DFT results

DFT (LDA) run on Mg3ZnSn2O8 (Imm2), neutral O vacancy (next to 2 Mg, 1 Sn and 1 Zn), 28-atom cell, from the pure elements (remark: doubtful: it includes the strain energy of another functional's geometry) finished: ΔE_f = 4.84 eV
rVV10 run on In8TeS2Se5 (P3m1), neutral In vacancy (site 7 of 8), 48-atom cell, from the pure elements finished: ΔE_f = 2.52 eV
DFT-PBEsol run on MgCrF6 (P312), neutral F interstitial, 24-atom cell, from the pure elements finished: ΔE_f = 1.17 eV
DFT-PBEsol run on In6GaAlN8 (Cm), neutral N vacancy (site 4 of 8), 32-atom cell, from the pure elements finished: ΔE_f = 2.09 eV